* bare (0001) face of ruthenium, reaction Hf(NMe2)4 → C8H23HfN4* + H* (by C-H scission; Hf(NMe2)4 = tetrakis(dimethylamido)hafnium) at a full inhibitor layer of trimethylamine (bound by NMe3 → C3H8N* + ½ H2; 3.2 per nm²), less one molecule per cell,, 1.57 nm² cell: r²SCAN+rVV10 atoms-in-molecules (AIM) charge of the reacting Ru atom at the transition state 0.05 e, atoms-in-molecules (AIM) charge of the reacting C atom at the transition state 0.24 e, atoms-in-molecules (AIM) charge of the reacting H atom at the transition state -0.07 e